crystal; system; functional; remark; k_iz (Maxwellian, T_e = 2 eV) [m³/s]; k_iz (Maxwellian, T_e = 3 eV) [m³/s]; k_iz (Maxwellian, T_e = 5 eV) [m³/s]; k_iz (Maxwellian, T_e = 10 eV) [m³/s]
gaseous BMe(NEtMe); name: (ethylmethylamido)(methyl)boron; binary-encounter-Bethe (BEB) theory on Hartree-Fock orbitals with an ωB97M-V threshold; not checked against measurements; 7.5e-16; 4e-15; 2.1e-14; 1e-13